DFT results

LiCuBi2O6 (space group R32)
functional: DFT (PBEsol)
remark: doubtful: it includes the strain energy of another functional's geometry
E_mix (ref. LiBiO3 and CuBiO3, both R-3c): -4.756 meV per atom